{"formula": "orthorhombic MgMnTe2", "sg": "Pmn2_1", "xc": "DFT (PBE)", "remark": "not the ground state", "ΔHf [eV/atom]": -0.48}
{"formula": "PtPd2Ni5Si8", "sg": "Pm", "xc": "r2SCAN+rVV10", "remark": "doubtful: it includes the strain energy of another functional's geometry", "ΔHf [eV/atom]": -0.50}
{"formula": "Ti3Ni3Al2", "sg": "Pm", "xc": "WC", "remark": "doubtful: it includes the strain energy of another functional's geometry", "ΔHf [eV/atom]": -0.43}
{"formula": "tetragonal ZrTaSi2", "sg": "P4/mmm", "xc": "r2SCAN+rVV10", "ΔHf [eV/atom]": -0.39}
{"formula": "tetragonal Pb2BiNbO6", "sg": "P4/mmm", "xc": "DFT (r2SCAN)", "remark": "doubtful: it includes the strain energy of another functional's geometry", "ΔHf [eV/atom]": -1.58}
{"formula": "tetragonal SrSnNb2O6", "sg": "P4/mmm", "xc": "RPBE", "remark": "doubtful: it includes the strain energy of another functional's geometry", "ΔHf [eV/atom]": -2.16}
{"formula": "orthorhombic InGaAl2SbAs3", "sg": "Amm2", "xc": "DFT (PBEsol)", "ΔHf [eV/atom]": -0.27}
{"formula": "half-Heusler LiInSn", "xc": "PET-OMAD-S (machine-learned potential)", "ΔHf [eV/atom]": -0.24}
{"formula": "trigonal In3AlSbAs3", "sg": "P3m1", "xc": "PBE+D3", "ΔHf [eV/atom]": -0.21}
{"formula": "tetragonal Pt3Au5", "sg": "P4mm", "xc": "PET-OMat-S (machine-learned potential)", "ΔHf [eV/atom]": 0.01}
{"formula": "trigonal WSn4S10", "sg": "P-3m1", "xc": "rVV10", "ΔHf [eV/atom]": -0.47}
{"formula": "orthorhombic BaCa2Sb2", "sg": "Cmc2_1", "xc": "MACE-MPA-0 (machine-learned potential)", "ΔHf [eV/atom]": -1.04}
{"formula": "tetragonal PbBiSbTe4", "sg": "I-4m2", "xc": "MACE-MPA-0 (machine-learned potential)", "ΔHf [eV/atom]": -0.16}
{"formula": "orthorhombic ScTaPt2Ga2", "sg": "Pmc2_1", "xc": "MACE-MPA-0 (machine-learned potential)", "ΔHf [eV/atom]": -0.76}
{"formula": "CaVCo3B", "sg": "P6/mmm", "xc": "DFT (PBE)", "ΔHf [eV/atom]": -0.16}
{"formula": "Al2PAs", "sg": "R-3m", "xc": "DFT (PBEsol)", "ΔHf [eV/atom]": -0.30}